Sc11Ir4 in Fm-3m by r2SCAN -> mean Bader basin volume (Sc) 12.4 Å³, mean Bader basin volume (Ir) 40.1 Å³
Sr2ZnPoO6 in C2/m by r2SCAN -> mean Bader basin volume (Sr) 16.4 Å³, mean Bader basin volume (Zn) 8.4 Å³, mean Bader basin volume (Po) 11.4 Å³, mean Bader basin volume (O) 13.6 Å³